A neutral Ge-on-Si antisite (site 1 of 3) in Ge5Si3 (space group P3m1) (32-atom cell, Ge-rich) was studied in SevenNet-l3i5 (machine-learned potential), where its formation energy equals -0.03 eV. A neutral Ti vacancy (VTi) in orthorhombic hafnium titanium silicide (HfTiSi4) (space group F222) (relative to the pure elements, supercell of 36 atoms) was studied in DFT-PBEsol, where its formation energy equals 4.36 eV. A neutral Pb vacancy (VPb) in rhombohedral PbCdSeTe (space group R3m) ((0001) biaxial strain ε = +3% (indexed on the ordered crystal's axes), 28 atoms per cell, elemental reference states) was studied in DFT (r2SCAN) (remark: doubtful: it includes the strain energy of another functional's geometry), where its formation energy equals 1.92 eV. Within DFT-PBEsol, a neutral Te-on-Se antisite in Zn4SeTe3 (space group Amm2) (32-atom cell, from the pure elements) is found to have a formation energy of 0.39 eV. Within rSCAN, a neutral Te vacancy (VTe) in hexagonal MoTe2 (24-site supercell, μ_Mo at the Mo-rich limit) (remark: doubtful: it includes the strain energy of another functional's geometry) is found to have a formation energy of 2.29 eV. A neutral Nb vacancy (VNb) in orthorhombic tantalum niobium silicide (Ta2NbSi6) (space group C222) (relative to the pure elements, supercell of 36 atoms) was studied in DFT (r2SCAN), where its formation energy equals 4.04 eV. A neutral Cu interstitial in InGa5PAs5 (space group P3m1) (36-atom cell, from the pure elements) was studied in PET-OMat-S (machine-learned potential), where its formation energy equals 1.26 eV. Within PET-OMat-S (machine-learned potential), a neutral Al antisite on the Ti site (AlTi) in rhombohedral titanium aluminum carbide (TiAlC2) (space group R-3m) (relative to the pure elements, supercell of 28 atoms) is found to have a formation energy of 2.50 eV.